Calculated properties

Calculations on a neutral rhodium vacancy (V_Rh) in RhHg2 (space group P4/mmm, #123) (24 atoms/cell) with MS1 yield a N(E) within ~0.4 eV of EF of 0.412 states/eV per atom. With DFT (PBEsol), we obtain for a neutral copper vacancy (V_Cu) (site 2 of 2) in YCu6Ga6 (space group C2/m, #12) (26 atoms/cell) a N(E) within ~0.4 eV of EF of 0.285 states/eV per atom. With HSE06 hybrid DFT, we obtain for a neutral silver-on-platinum antisite (Ag_Pt) in MgPtPdAg (space group Pmmm, #47) (32 atoms/cell) a N(E) within ~0.4 eV of EF of 0.253 states/eV per atom. With HSE06 hybrid DFT, we obtain for NbRhPtPd (space group I-4m2, #119) a N(E) within ~0.4 eV of EF of 0.451 states/eV per atom. Calculations on an indium atom occupying a molybdenum lattice site (In_Mo) in NbMoSi2C4 (space group P3m1, #156) (1 of 4 replaced) with MS-PBEl (remark: doubtful: the average over energy may be far from the value at the Fermi level itself, and can even change the other way) yield a N(E) within ~0.4 eV of EF of 0.405 states/eV per atom. Calculations on a lithium atom occupying a nickel lattice site (Li_Ni) in Fe2Co3Pt2Ni (space group C2, #5) (1 of 4 replaced) with HSE06 hybrid DFT (remark: doubtful: the cells may be in different spin or electronic states, so their differences needn't come from the stated change) yield a N(E) within ~0.4 eV of EF of 0.356 states/eV per atom, a degree of spin polarisation around EF of -48.84 %, a net magnetic moment of the simulation cell (spin only) of 53.26 μ_B and a largest local spin magnetic moment μ_spin of 3.395 μ_B. With r2SCAN+rVV10, we obtain for MgRh4Zn2Ge (space group P4/mmm, #123) a N(E) within ~0.4 eV of EF of 0.307 states/eV per atom. With DFT (PBEsol), we obtain for Sc5CNCl7 (space group P1, #1) (closely spaced impurity pair) a N(E) within ~0.4 eV of EF of 0.245 states/eV per atom.